We ran r2SCAN on the 8 non-hydroxyl O atoms (those within 4 Å of the defect) at interstitial H (charge -1; as a hydroxyl; nearest metals Zn at 2.2 Å, Zn at 2.5 Å, Ga at 2.5 Å, Ga at 2.7 Å and Ga at 2.7 Å) in gallium zinc oxide (amorphous, 2 Ga per 1 Zn) (remark: not checked against measurements; a learned potential made the glass; the structure isn't a minimum in HSE06; metals trap two of the electrons; includes a lasting rearrangement of the glass; without the cell's charged background, about 0.2 eV higher per unit of positive charge) and found that its average initial-state O 1s core-level binding energy shift relative to the same atoms in the defect-free structure is -0.16 eV.

When one impact of a neutral 25 eV Xe atom on (2×1)-reconstructed silicon (100) surface with one chlorine atom bonded to each dimer atom (normal incidence, aimed 0.1 Å from the highest Si atom, on a line passing 0.75 Å from an Cl 1.9 Å above the top and 0.10 Å from an Si at the top, slab at 0 K, depths below the host's highest atom, negative above it) is calculated with r2SCAN molecular dynamics (remark: one trajectory, not a mean), the projectile depth at 63.2 fs is -2.73 angstrom, the projectile depth at 81.3 fs is -2.12 angstrom, the projectile depth at 201.2 fs is -0.10 angstrom, the projectile depth at 363.2 fs is -1.73 angstrom, the projectile depth at 459.2 fs is -3.58 angstrom and the projectile depth at 579.2 fs is -6.00 angstrom.